Computed values

- alpha-quartz SiO$_2$, +3% uniaxial deformation along [0001]: rigid-ion Morse (force field) E$_{strained}$ − E$_{unstrained}$ 3.470 meV/atom, tension-positive uniaxial stress 2.850 GPa